r2SCAN+rVV10 predicts that the band of the Si-O stretch of OH bonded to Si (mixed with the bend of OH bonded to Si; motion of the slab's own bonds; the higher in wavenumber of 2 such; 2 modes per cell) at the reacting site after the step O-Ru(C5H5)* + H2O + H2O → O-Ru(OH)* + CpH + H2O (earlier: RuCp2 binds at O-H and loses Cp as CpH) on α-cristobalite SiO2(101) surface with 4.9 single silanol groups per nm² (1.6 nm² per periodic cell) (remark: not checked against measurements; the product may have lower forms) has an absolute IR intensity A per cell (E-field perpendicular to the surface) of 91 km/mol.
rev-vdW-DF2 gives the band of the symmetric C-H stretch of CH3 bonded to C (6 modes per cell) at the reacting site after the step Si-H* + Mo(NtBu)2(NMe2)2 → Si-Mo(NtBu)2(NMe2)* + HNMe2 on Si(100)-(2×1), with one H on each dimer atom (1.2 nm² cell) (remark: not checked against measurements; the product may have lower forms) an absolute IR intensity A per cell (E-field perpendicular to the surface) of 37 km/mol.